(110) double perovskite TaAlCa2O6 surface by r²SCAN => surface energy γ 1.48 J/m²